1. Zr2Ti2CrN5 [R3m, rhombohedral], neutral Zr_Cr defect, 40-atom cell, from the pure elements: r²SCAN formation enthalpy -1.9 eV
2. V2Pt9Zn [P4/mmm], neutral Zn vacancy, 48-atom cell, from the pure elements: r²SCAN formation enthalpy 2.1 eV
3. FePSe [P21/c, monoclinic], neutral V_Fe defect, 48-atom cell, from the pure elements: DFT-LDA (remark: doubtful: it includes the strain energy of another functional's geometry) formation enthalpy 3.5 eV
4. Ti5NbAl2C4 [P3m1, trigonal], neutral V_C defect (site 4 of 4), 48-atom cell, from the pure elements: HSE (remark: doubtful: it includes the strain energy of another functional's geometry) formation enthalpy 2.7 eV
5. Pd5Bi2 [P-1, triclinic], neutral V_Pd defect (site 2 of 4), 28-atom cell, Bi-rich: SevenNet-l3i5 (machine-learned potential) formation enthalpy 0.0 eV
6. K2CuIrH6 [P-3m1, trigonal], neutral V_Ir defect, 60-atom cell, from the pure elements: MACE-MPA-0 (machine-learned potential) (remark: doubtful: the cell's symmetry or starting geometry may have kept it from a lower structure) formation enthalpy 3.5 eV
7. Cs2RbGaF6 [Fm-3m], neutral Rb vacancy, 40-atom cell, from the pure elements: r2SCAN+D3(BJ) formation enthalpy 7.0 eV
8. NbWCrMn [F-43m, cubic], neutral V_Mn defect, 32-atom cell, from the pure elements: r²SCAN formation enthalpy 2.2 eV
9. Ba2CuGe3 [Fmmm], neutral Cu-on-Ge antisite (site 1 of 2), 24-atom cell, from the pure elements: r2SCAN+SOC formation enthalpy 1.6 eV
10. Mg3S2Se [Cc, monoclinic], neutral V_Mg defect (site 2 of 3), 72-atom cell, from the pure elements: HSE (remark: doubtful: it includes the strain energy of another functional's geometry) formation enthalpy 6.6 eV
11. FeBiO4 [I41md], neutral O vacancy (2-fold site), 36-atom cell, from the pure elements: r2SCAN+rVV10 (remark: doubtful: it includes the strain energy of another functional's geometry) formation enthalpy 0.6 eV
12. CrGeO4 [I41md, tetragonal], neutral Ge_Cr defect, 36-atom cell, from the pure elements: r²SCAN formation enthalpy 1.1 eV
13. K2Sc2As2O [I4/mmm], neutral As interstitial, 35-atom cell, from the pure elements: DFT-LDA (remark: doubtful: it includes the strain energy of another functional's geometry) formation enthalpy 1.5 eV
14. BaCaAu2As2 [P-3m1, trigonal], neutral Ba_i defect, 24-atom cell, from the pure elements: DFT-LDA (remark: doubtful: it includes the strain energy of another functional's geometry) formation enthalpy 1.5 eV
15. SrPd2GeP [I4mm], neutral P vacancy, 25-atom cell, from the pure elements: r²SCAN formation enthalpy 2.0 eV
16. NbW3 [Fm-3m, cubic], neutral V_W defect (next to 4 Nb and 4 W), 32-atom cell, W-rich: r²SCAN formation enthalpy 3.8 eV
17. Sb4SSeTe4 [R3m, rhombohedral], neutral S_Se defect, 40-atom cell, from the pure elements: rVV10 formation enthalpy -0.1 eV
18. Hf3Pd4Bi2Sb2 [Fmm2], neutral Pd vacancy, 33-atom cell, from the pure elements: r²SCAN formation enthalpy 1.9 eV
19. Ga2Al6As5Sb3 [Cm, monoclinic], neutral Sb_As defect (site 3 of 5), 48-atom cell, from the pure elements: optB88-vdW (remark: doubtful: it includes the strain energy of another functional's geometry) formation enthalpy 0.9 eV
20. ordered Sn0.3125Ge0.375Si0.3125 [P3m1, trigonal], neutral V_Sn defect (next to 3 Ge and 1 Si), 64-atom cell, from the pure elements: GGA-PBEsol formation enthalpy 1.9 eV
21. SrLa3Rh8 [R3m, rhombohedral], neutral V_Rh defect (site 4 of 4), 36-atom cell, from the pure elements: PET-OMAD-S (machine-learned potential) formation enthalpy 1.5 eV
22. TaFe2Al [P4/mmm, tetragonal], neutral V_Al defect, 32-atom cell, from the pure elements: PET-OMat-S (machine-learned potential) formation enthalpy 3.9 eV
23. GaAl5P2As4 [P3m1, trigonal], neutral Al_P defect (next to 4 Al), 48-atom cell, from the pure elements: r2SCAN+D3(BJ)-ATM (remark: doubtful: it includes the strain energy of another functional's geometry) formation enthalpy 4.3 eV
24. Sc5Si3 [P63/mcm], neutral Sc vacancy (15-fold site), 32-atom cell, Si-rich: DFT-LDA (remark: doubtful: it includes the strain energy of another functional's geometry) formation enthalpy 2.4 eV